First-principles data

## ordered Hf<sub>0.5</sub>Zr<sub>0.5</sub>Mo<sub>2</sub> (space group F-43m), at 15 GPa
DFT (PBEsol) results
density of states within about 0.2 eV of the Fermi level: 0.525 states/eV per atom

## Ti<sub>5</sub>AlI<sub>2</sub> (space group I4/mmm), -2% uniaxial strain along [001]
PBE+D3(BJ) results
remark: doubtful: the average over energy may be far from the value at the Fermi level itself, and can even change the other way
density of states within about 0.2 eV of the Fermi level: 1.022 states/eV per atom

## Ta3V3Sb2 (space group Pmm2)
WC results
remark: doubtful
density of states within about 0.2 eV of the Fermi level: 0.509 states/eV per atom

## InGaGe (space group P6<sub>3</sub>/mmc), on the lattice of InAlGe
DFT (PBEsol) results
remark: doubtful
density of states within about 0.2 eV of the Fermi level: 0.390 states/eV per atom

## ordered Sb<sub>0.5</sub>As<sub>1.5</sub>In (space group P-6m2)
r2SCAN+D3(BJ) results
density of states within about 0.2 eV of the Fermi level: 0.416 states/eV per atom

## NbAlN<sub>2</sub> (space group P-3m1), -1.2% biaxial strain in the (0001) plane
DFT (PBEsol) results
density of states within about 0.2 eV of the Fermi level: 0.245 states/eV per atom

## Li3Cr2Zn3 (space group P4mm), +1.5% biaxial strain in the (001) plane
DFT (LDA) results
density of states within about 0.2 eV of the Fermi level: 0.532 states/eV per atom
spin polarisation near the Fermi level: -17.11 %
largest spin moment on one atom: 3.792 μB

## zirconium(IV) telluride (space group P-3m1)
DFT (LDA) results
density of states within about 0.2 eV of the Fermi level: 0.338 states/eV per atom
mean Fermi velocity: 5.646 10⁵ m/s